Computed values

When intermetallic TaTi5Pt2 (P-4m2, No. 115) is calculated with EAM (force field), the c44 is 14.07 GPa, the isotropic Poisson ratio (VRH) is 0.395, the aggregate compressional wave velocity VP is 4.354 km/s, the aggregate shear-wave velocity VS is 1.815 km/s and the Debye temperature from elastic constants is 236.1 K.

When intermetallic VFeAu4 (Cmmm, No. 65) is calculated with MGGAC, the computed E_gap is 0.00 eV.

When AuInGeS4 (I-4, No. 82) is calculated with B1WC, the computed E_gap is 2.05 eV.

We ran LDA on iridium antimonide (IrSb) (P6_3/mmc, No. 194) and found that its DOS within ~0.2 eV of EF is 0.463 states/eV per atom and its average vF is 7.610 10⁵ m/s.